Computed values

Crystal; System; Theory; Remark; Electronic adsorption energy ΔE_ads, exothermic negative [eV]
Si2Cl6/fluorinated rutile-TiO2(110) (F_t 5.2 nm⁻², F_br 5.2 nm⁻²); undissociated, 0.87 molecules/nm²; RPBE-D3//r2SCAN+rVV10; "not checked against measurements; depends on the slab's thickness; the surface is metastable, as it has a lower form; at best metastable, as a reacted form is lower in r2SCAN+rVV10"; -0.44